CoNi₃Pd [Cm, No. 8] / GGA-PBEsol / N(E) within ~0.2 eV of EF: 1.303 states/eV per atom / spin polarization near EF: -76.09 % / polycrystalline shear modulus in the Voigt-Reuss-Hill approximation: 96.34 GPa / Hill Young's modulus EH: 252.6 GPa / maximum site-projected spin moment: 1.844 μ_B / Poisson's ratio from the Hill-averaged bulk and shear moduli: 0.311
CaY4Rh5 [P4/mmm] / MS-B86bl / N(E) within ~0.2 eV of EF: 0.422 states/eV per atom